Computed values

Ba2Pd2Ag (C2/c) was studied in PBEsol+SOC, where its calculated bandgap energy equals 0.00 eV.
Ba₂CoNiSb₂ (P6̄m2) was studied in MACE-MPA-0 (machine-learned potential), where its lowest zone-center optical phonon frequency (negative if imaginary) equals 50.79 cm-1.
Within rev-vdW-DF2, VPt2S3Se3 (Cm) is found to have a formation enthalpy of -0.51 eV/atom.
C₄H₁₂Br₄FeAs (F4̄3m) ([001]–[110] shear strain: +1.5%) was studied in HSE06+D3 (remark: doubtful), where its mh* (harmonic average over directions) equals 1.565 m₀.
Ge₂H₆O₂S (Cmcm) was studied in HSE06+D3, where its CBM effective mass equals 0.77 m₀.
Within HSE06, LuAg₂ (P6/mmm) (in the LuIn₂ lattice) is found to have a D(E) averaged from about 0.2 eV below to about 0.2 eV above EF of 0.613 states/eV per atom and a mean magnitude of the group velocity on the Fermi surface of 6.355 10⁵ m/s.
Within PBEsol, potassium hexaboride (KB₆) (Pm3̄m) is found to have a D(E) averaged from about 0.2 eV below to about 0.2 eV above EF of 0.244 states/eV per atom, a Voigt–Reuss–Hill shear modulus of 103.9 GPa, a Hill-averaged Young's modulus of 248.9 GPa, an elastic stiffness coefficient c11 of 344.3 GPa, an elastic stiffness coefficient c12 of 33.53 GPa and an elastic stiffness coefficient c44 of 78.97 GPa.
Ti₂WAl₂ (C2/m) ((001) in-plane biaxial strain of +2.4%) was studied in r2SCAN, where its a-axis length equals 13.21 Å, its lattice constant b equals 4.582 Å, its length of lattice vector c equals 2.781 Å, its ρ equals 6.727 g cm⁻³, its mean NN distance equals 2.684 Å and its shortest Ti–neighbor distance in the first coordination shell equals 2.739 Å.
Within PBEsol, MoWTiHf₂N₅ (Imm2) is found to have a D(E) averaged from about 0.2 eV below to about 0.2 eV above EF of 0.361 states/eV per atom.
Within r2SCAN, MoPd₅Te (P4/mmm) is found to have a formation enthalpy of -0.06 eV/atom.
Within r2SCAN, Mg₃Y₄Sn (R3̄m) (under uniaxial strain of -0.8% in the [112̄0] direction) is found to have a D(E) averaged from about 0.2 eV below to about 0.2 eV above EF of 0.679 states/eV per atom, an energy relative to the unstrained structure of 0.341 meV per atom and a uniaxial normal stress (compression negative) of -0.558 GPa.
Within PBE0, B₇N₃P₃As (Imm2) (at 12 gigapascals) is found to have a calculated bandgap energy of 1.75 eV.